DFT results

crystal  symmetry  system  experiment  theory  remark  result
trigonal Gd2YO3ClF2  P-3m1  -  -  r2SCAN+rVV10  -  shear modulus G 33 GPa; Young's modulus E 86 GPa
trigonal K3CaY3Sc6Ni6Bi8Se3  P3m1  -  -  DFT (r2SCAN)  -  ΔE_f -0.96 eV atom⁻¹
monoclinic CoRhGe2  P21/c  -  -  DFT (r2SCAN)  -  ΔE_f -0.32 eV atom⁻¹
monoclinic V2WCr2As4  C2/m  -  -  DFT-PBEsol  -  density 8.59 g/cm3; energy relative to competing phases -19 meV/atom; density of states at the Fermi energy 0.56 per eV per atom
monoclinic HgZn2Te3  Cc  -  -  an optimally tuned hybrid with spin-orbit coupling  -  calculated band-gap energy 1.35 eV
rhombohedral V13S24  R-3  -  -  DFT (r2SCAN)  -  net spin moment 0.46 μB per atom
orthorhombic K7AsS2  Cmcm  (131) slab  -  r2SCAN+rVV10  -  ionisation energy I at the semilocal level 1.88 eV; CBM depth below vacuum (semi-local functional) 0.75 eV
triclinic YIn7Ge7O24(CO4)  P1  -  -  DFT (r2SCAN)  -  density 5.54 g/cm3; energy relative to competing phases 60 meV/atom; cohesive energy of the solid 4.93 eV atom⁻¹
orthorhombic Be2Ga5P5Se2  Imm2  -  -  a calculation of effective masses (r2SCAN on HSE06's structure, without spin-orbit coupling)  -  lightest principal electron mass 0.38 m_0; electron effective mass in the heaviest direction 0.51 m_0; electron DOS mass 0.91 m_0; interband spacing to the next-higher band at the electron band edge 0.18 eV; minimum energy separation to the next conduction band for states near the CBM 0.14 eV; abs(E_c↑ − E_c↓) 0.00 eV
Ba2Sr3CaSi2O10  Cmcm  -  -  hybrid DFT (HSE06)  -  volume 14.6 Å³/atom
monoclinic NbSbO5  Cc  (010) slab  -  r2SCAN+rVV10  -  surface formation energy 1.45 J m-2
Gd8AgGa7O24  P21/m  (10-2) surface  -  DFT (r2SCAN)  -  surface formation energy 1.24 J m-2
tetragonal Mg4Se3S  I-42m  (102) slab  -  r2SCAN+rVV10  -  surface formation energy 0.66 J m-2
Ta9S  P4/nmm  -  -  r2SCAN+rVV10  -  calculated band-gap energy 0.00 eV
monoclinic NiCu4Ge  P21/m  (100) slab, spin polarisation off  -  DFT (r2SCAN)  -  surface formation energy 1.35 J m-2
cubic gallium arsenide  -  -  density 5.36 g/cm³ (zincblende), cohesive energy 3.26 eV per atom  r2SCAN+rVV10  -  density 5.34 g/cm3; energy relative to competing phases -441 meV/atom; cohesive energy of the solid 3.49 eV atom⁻¹
tetragonal Zn2MoO4  P4122  -  -  DFT (r2SCAN)  -  volume 10.8 Å³/atom
hexagonal Li3Ir  P-6m2  -  -  r2SCAN+rVV10  -  ΔE_f -0.05 eV atom⁻¹
hexagonal MnGe (manganese monogermanide)  P63/mmc  -  -  DFT (r2SCAN)  -  density 6.50 g/cm3; energy relative to competing phases 30 meV/atom; cohesive energy of the solid 3.68 eV atom⁻¹; density of states at the Fermi energy 0.27 per eV per atom
trigonal YO (yttrium monoxide)  P-3m1  -  -  DFT (r2SCAN)  -  net spin moment 0.00 μB per atom
hexagonal TiTa3S6  P6322  -  -  hybrid DFT (HSE06)  -  calculated smallest direct gap 0.22 eV
trigonal Ba35ZnO36  P3m1  -  -  r2SCAN0  -  static ε_r 19.2
monoclinic ZnSnP2 (zinc tin phosphide)  C2  -  ZnSnP2 (chalcopyrite, I-42d): band gap 1.45 eV (300 K, direct, undoped), band gap 1.45 eV  hybrid DFT (HSE06)  -  calculated smallest direct gap 1.29 eV; calculated E_g^SOC 1.17 eV
tetragonal Li31MnO8SeCl15  P4mm  -  -  DFT (r2SCAN)  the magnetic order is undecided  maximum local magnetic moment 3.94 μB; saturation magnetisation μ_0M_s 0.08 T; magnetic energy difference ΔE = E_other − E_FM (lowest-energy other order) 0.0 meV per magnetic atom